DFT results

Ca$_{3}$GeN$_{3}$ [R$\bar{3}$, #148] / DFT (r2SCAN) / shear modulus: 56 GPa / Young's modulus: 137 GPa
Si3Te2Se [P-3m1] / r2SCAN+rVV10 / density: 5.14 g/cm³ / energy above competing phases: 399 meV/atom / cohesive energy: 3.47 eV/atom / states at Fermi level: 0.12 per eV per atom
ThNi2 [Cmmm], (101) surface, no spin / DFT (r2SCAN) / surface energy: 1.39 J/m²
SrPd2In [P63/mmc] / DFT (r2SCAN) / energy of formation: -0.70 eV per atom
CaMg$_{2}$As$_{2}$ [P$\bar{3}$m1, #164] / hybrid DFT (HSE06) / calculated least direct gap: 2.40 eV / density: 3.39 g/cm³ / energy above competing phases: -105 meV/atom [measured: density = 3.4 g/cm³ (Al2CaSi2 type, X-ray density)]
Mg$_{2}$Ge$_{3}$O$_{8}$ [C2/m, #12] / DFT (r2SCAN) / bulk modulus: 162 GPa
ordered Cs$_{0.75}$Li$_{0.25}$Pb [Cmcm, #63] / hybrid DFT (HSE06) / calculated band gap: 0.72 eV
MnNi$_{6}$Al [Fm$\bar{3}$m, #225], (110) face / DFT (r2SCAN) / surface energy: 2.44 J/m²
SrLaNiRuO$_{6}$ [Pc, #7] / r2SCAN+rVV10 / net moment: 0.00 μB per atom
Al2VF9 [P-3m1] / r2SCAN+U / bulk modulus: 128 GPa
Ba3Nb2O7 [I4/mmm] / DFT (r2SCAN) / bulk modulus: 142 GPa
TaRu$_{2}$ [Pnma, #62] / DFT (r2SCAN) / net moment: 0.00 μB per atom